Formula & System & Functional & Remark & Result \\
\hline
gas-phase reaction Sn(OiPr)4 → Sn(OiPr)3 + OiPr & - & r2SCAN-D4//PBE0-D3(BJ) & not checked against measurements & ΔH_diss(298 K) of the bond 292.3 kJ/mol \\
gas-phase reaction TiF(OMe)3 → Ti(OMe)3 + F & - & ωB97M(2)//PBE0-D3(BJ) & - & ΔH_diss(298 K) of the bond 563.9 kJ/mol \\
gas-phase reaction BMe3(SMe2) → BMe3 + Me2S & - & CCSD(T)//PBE0-D3(BJ) & - & ΔH_diss(298 K) of the bond 35.5 kJ/mol \\
the gas-phase reaction Al(OSiMe3)3 → Al(OSiMe3)2 + OSiMe3 & - & CCSD(T)//PBE0-D3(BJ) & not checked against measurements & ΔH_diss(298 K) of the bond 570.8 kJ/mol \\
gas-phase reaction Si(OH)(OMe)3 → Si(OMe)3 + OH & - & ωB97M(2)//PBE0-D3(BJ) & not checked against measurements & ΔH_diss(298 K) of the bond 576.1 kJ/mol \\
gas-phase reaction BBr3(C2H4) → BBr3 + C2H4 & - & ωB97M-V//PBE0-D3(BJ) & this method missed its lab check; a ligand is only loosely held & ΔH_diss(298 K) of the bond 6.6 kJ/mol; ΔG_rxn at 298 K and 1 bar -25 kJ/mol; ΔG_rxn at 500 K and 1 bar -51 kJ/mol; ΔG_rxn at 700 K and 1 bar -76 kJ/mol \\
the gas-phase reaction Li(hfac) → Li + hfac & hfac: hexafluoroacetylacetonato & r2SCAN-D4//PBE0-D3(BJ) & not checked against measurements & ΔH_diss(298 K) of the bond 522.4 kJ/mol \\
gas-phase reaction SbI3 → SbI2 + I & - & CCSD(T)//PBE0-D3(BJ) & - & ΔH_diss(298 K) of the bond 195.3 kJ/mol \\
gas-phase reaction Hf(NHtBu)(NMe2)3 → Hf(NMe2)3 + NHtBu & - & ωB97M-V//PBE0-D3(BJ) & not checked against measurements & ΔH_diss(298 K) of the bond 430.2 kJ/mol; ΔG_rxn at 298 K and 1 bar 373 kJ/mol; ΔG_rxn at 500 K and 1 bar 331 kJ/mol; ΔG_rxn at 700 K and 1 bar 290 kJ/mol \\
gas-phase reaction AlBr3(NCMe) → AlBr3 + MeCN & NCMe: acetonitrile & CCSD(T)//PBE0-D3(BJ) & - & ΔH_diss(298 K) of the bond 112.3 kJ/mol \\
gas-phase reaction CdCl → Cd + Cl & - & r2SCAN-D4//PBE0-D3(BJ) & - & ΔH_diss(298 K) of the bond 211.3 kJ/mol \\
gas-phase reaction AlMe(NH2)2 → Al(NH2)2 + Me & - & ωB97M-V//PBE0-D3(BJ) & not checked against measurements & ΔH_diss(298 K) of the bond 369.4 kJ/mol; ΔG_rxn at 298 K and 1 bar 324 kJ/mol; ΔG_rxn at 500 K and 1 bar 292 kJ/mol; ΔG_rxn at 700 K and 1 bar 260 kJ/mol \\
gas-phase reaction SbCl2(SH) → SbCl2 + SH & - & ωB97M(2)//PBE0-D3(BJ) & not checked against measurements & ΔH_diss(298 K) of the bond 256.0 kJ/mol \\
gas-phase reaction ZnH(hmds) → ZnH + hmds & hmds: bis(trimethylsilyl)amido & r2SCAN-D4//PBE0-D3(BJ) & not checked against measurements & ΔH_diss(298 K) of the bond 374.6 kJ/mol \\
gas-phase reaction WF6(NCMe) → WF6 + MeCN & NCMe: acetonitrile & CCSD(T)//PBE0-D3(BJ) & a ligand is only loosely held & ΔH_diss(298 K) of the bond 5.4 kJ/mol \\
the gas-phase reaction Ru(C4H6)(CO)3 → Ru(CO)3 + butadiene & C4H6: butadiene & ωB97M(2)//PBE0-D3(BJ) & not checked against measurements & ΔH_diss(298 K) of the bond 303.4 kJ/mol \\